Computed values

rev-vdW-DF2 run on adsorbed O atom on the Si-terminated Mo₃Si(110) surface precovered with 3.0 CO/nm², periodic surface cell of 1.35 square nanometres finished: shortest bond from adsorbate O to surface Si = 1.69 Å, shortest bond from adsorbate O to surface Mo = 2.15 Å
rev-vdW-DF2 run on O/CoSi₂(111) (adatom, Si-terminated surface, preadsorbed N at 9.9 nm⁻²), periodic surface cell of 1.12 square nanometres (remark: the surface itself rearranges; an adsorbed state may be short-lived; may include a further rebuilding of the surface) finished: shortest bond from adsorbate O to surface Si = 1.65 Å, shortest bond from adsorbate O to surface Co = 2.07 Å